Benchmark for V2Ni21B6 (Fm-3m)

Lattice constant a. Measurements give 10.485 Å (Cr23C6 type (tau)). Calculations give 10.43 Å with DFT (PBE).